Calculated properties

Formula; Space group; Case; Functional; Remark; Result
SiO2 on the polar faces of 4H-SiC; -; "C atom (bonded to 1 C at 1.31 Å and 2 Si at 1.83 Å; bonded to the added C; 6.0 Å into the 4H-SiC from the interface at the Si face (0001) of 4H-SiC) at interstitial C (charge +1; spin moment 1 μB; 6.8 Å into the 4H-SiC from the interface at the Si face (0001) of 4H-SiC) in a stack"; HSE06 ΔSCF; "atoms' shifts narrowly missed their lab check; one small model of the interface; the mean of any spin-split line"; ΔBE(C 1s) vs. the interior average of defect-free 4H-SiC 1.01 eV
gaseous Ru(PF3)5; -; name: pentakis(trifluorophosphine)ruthenium; binary-encounter-Bethe (BEB) theory on Hartree-Fock orbitals with an ωB97M-V threshold; not checked against measurements; "electron collisional ionisation rate coefficient in a Maxwellian plasma with kT_e = 2 eV 3.7e-16 m³/s; electron collisional ionisation rate coefficient in a Maxwellian plasma with kT_e = 3 eV 2.7e-15 m³/s; electron collisional ionisation rate coefficient in a Maxwellian plasma with kT_e = 5 eV 1.8e-14 m³/s; electron collisional ionisation rate coefficient in a Maxwellian plasma with kT_e = 10 eV 1.2e-13 m³/s"
gas-phase dissociation AsMe2(NEtMe)⁺ → AsMe2 + NEtMe⁺ (rearranged); -; -; ωB97M-V//ωB97X-D3(BJ); not checked against measurements; reaction energy for dissociation at 0 K 0.32 eV
hydroxylated monoclinic HfO2(-111), with 2.3 terminal OH and 2.3 bridging OH per nm²; -; reaction O-H* + MgCp2 → O-Mg(C5H5)* + CpH (first ligand exchange), 1.31 nm² cell; rev-vdW-DF2//r²SCAN+rVV10; "r2SCAN+rVV10 missed its lab check on barriers; a higher saddle may lie on the way; a lower path may exist; other bonds change too"; "barrier height measured from the separated reactants -0.91 eV; reverse activation energy relative to the adsorbed products 0.89 eV"
Ni2Al3; P-3m1; Ga dissolved, rich limits set by the pure elements or spontaneous vacancies, ignoring other compounds; r²SCAN; "this method missed its lab check; this route is in doubt"; "equilibrium E_a for Ni-vacancy-assisted diffusion from the ground-state site, Ni-rich 7.16 eV; equilibrium activation energy for diffusion by the Al vacancy mechanism, relative to its most stable site (Ni-rich limit) 2.88 eV; equilibrium activation energy for diffusion by the Ni vacancy mechanism, relative to its most stable site (Al-rich limit) 3.28 eV; equilibrium E_a for Al-vacancy-assisted diffusion from the ground-state site, Al-rich 4.32 eV"
bare (10-10) surface of GaN; -; "band of the skeletal bend at N bonded to two C and Ga (mixed with the Ga-N stretch of N bonded to two C and Ga; skeletal bend at Ga bonded to four N; one mode per cell) at the reacting site after the step SiMe3(NMe2) → SiMe3* + NMe2*, 1.0 nm² cell"; GGA-PBEsol; the product may have lower forms; harm. freq. 334 cm^-1
amorphous phase of In-Ga-Zn-O with 1:2:1 cation stoichiometry; -; "In atom (bonded to 6 O; to 7 O without the defect; 2.39 Å from the defect) at an O vacancy (charge +2; the missing O was bonded to 1 In and 2 Ga; nearest metals In at 2.4 Å, Ga at 2.4 Å, Zn at 2.7 Å, Zn at 2.8 Å and Zn at 3.0 Å)"; r²SCAN; "not checked against measurements; a learned potential made the glass; without the cell's charged background, about 0.2 eV higher per unit of positive charge; with the core hole its sign may differ"; "initial-state indium 1s core-electron binding energy minus its mean value in the film without defects 0.06 eV; change in the atom's initial-state In 1s binding energy on introducing the defect 0.06 eV"
α-quartz SiO2; P3221; B on Si's site next to interstitial Cu, net spin 1 μB at charge +1 and 0 μB at charge 0; HSE; -; "mass-weighted displacement ΔQ between charge states +1 and 0 5.17 amu^½ Å; max. atomic displacement, +1/0 0.50 Å"